r²SCAN+D4 predicts that 6H-SiC [P63mc] (started as P63mc (form 1)) (remark: doubtful: it includes the strain energy of another functional's geometry) has a relative energy vs. the P3m1 polymorph of 0.01 meV atom⁻¹.